Within hybrid DFT (HSE06), InAl2NP2 (space group Imm2) (at 8 GPa) is found to have a calculated band gap of 2.05 eV.
rhombohedral Al1 Sb1 Te1 Zn1 (space group No. 160) (+2% [1-100] uniaxial strain) was studied in LC-ωPBE, where its calculated band gap equals 6.23 eV.
Within DFT (r2SCAN), tetragonal As4 Ca1 Pd2 (space group No. 139) is found to have a calculated band gap of 0.00 eV.
hexagonal Cu1 Ge1 Sr1 (space group No. 194) was studied in DFT (PBEsol), where its calculated band gap equals 0.00 eV.
tetragonal Ca1 O2 Sr1 (space group No. 123) was studied in evGW@r2SCAN, where its calculated band gap equals 6.36 eV.
trigonal Mo1 V1 Zr1 (space group No. 156) (at the lattice parameters of ZrNbMo) was studied in hybrid DFT (HSE06), where its calculated band gap equals 0.00 eV.
tetragonal Ga2 S1 Se2 (space group No. 109) was studied in optB86b-vdW, where its calculated band gap equals 1.76 eV.
rhombohedral As3 Ga1 In4 Sb2 (space group No. 160) (6 GPa) was studied in N12, where its calculated band gap equals 0.00 eV.
rhombohedral Hf1 S6 Sn2 (space group No. 148) was studied in RS-DDH, where its calculated band gap equals 1.59 eV.
Within HISS, orthorhombic N4 Nb2 Ti1 V1 (space group No. 25) is found to have a calculated band gap of 0.00 eV.
rhombohedral Rb1 Se1 Tl1 (space group No. 160) was studied in WC, where its calculated band gap equals 1.44 eV.
monoclinic S2 Se2 Ti1 W1 (space group No. 8) was studied in r2SCAN+SOC, where its calculated band gap equals 0.00 eV.